When Sc2OSe2 (C2/m) is calculated with r²SCAN, the formation energy is -2.6 eV/atom.